crystal	system	functional	remark	result
amorphous phase of In-Ga-Zn-O with 2:1:1 cation stoichiometry	Ga atom (bonded to 4 O at 1.81 to 1.94 Å), defect-free, quenched sample 3	r2SCAN	such values missed their lab check; a learned potential made the glass	NQCC C_Q for Ga-71 19.7 MHz; electric field gradient asymmetry parameter 0.54
a-GaZnO (Ga:Zn = 1:2)	Zn atom (neighbours O at 1.91, 1.92, 1.95 and 2.12 Å; nearest metal Zn at 2.75 Å), defect-free, quenched sample 2	r2SCAN ΔSCF	not checked against measurements; a learned potential made the glass	Zn 2p core-level binding energy shift relative to the Zn average in the defect-free film -0.04 eV